Simulation summary

## HfZr2C2 [Immm, #71]
DFT (r2SCAN) results
reflection dip wavelength λ_dip: 460 nm
R at the reflectance dip: 35 %

## FeCo2 [Cmcm, #63]
DFT (r2SCAN) results
reflection dip wavelength λ_dip: 530 nm
R at the reflectance dip: 51 %

## PdAu2Sb6 [P-31m, #162]
r2SCAN+rVV10 results
reflection dip wavelength λ_dip: 720 nm
R at the reflectance dip: 66 %

## CsCl-type ErMg
DFT (r2SCAN) results
reflection dip wavelength λ_dip: 480 nm
R at the reflectance dip: 51 %

## Hf2AuGa2 [P4/mbm, #127]
DFT (r2SCAN) results
reflection dip wavelength λ_dip: 470 nm
R at the reflectance dip: 45 %

## YMgAu4Ga2 [R-3m, #166]
DFT (r2SCAN) results
reflection dip wavelength λ_dip: 450 nm
R at the reflectance dip: 54 %

## BaAu2ZnAl [I-4m2, #119]
DFT (r2SCAN) results
reflection dip wavelength λ_dip: 400 nm
R at the reflectance dip: 56 %

## Ni5ZnAl4 [P4/mmm, #123]
DFT (r2SCAN) results
reflection dip wavelength λ_dip: 520 nm
R at the reflectance dip: 37 %

## BaMg9Ag2 [I41/amd]
DFT (r2SCAN) results
reflection dip wavelength λ_dip: 500 nm
R at the reflectance dip: 71 %

## Ag3HfS4 [P-43m, #215]
r2SCAN+rVV10 results
reflection dip wavelength λ_dip: 660 nm
R at the reflectance dip: 9 %

## Sc3PdSn3 [C2/m, #12]
DFT (r2SCAN) results
reflection dip wavelength λ_dip: 400 nm
R at the reflectance dip: 42 %

## Y5Ir2Ag2 [Cmce]
DFT (r2SCAN) results
reflection dip wavelength λ_dip: 400 nm
R at the reflectance dip: 41 %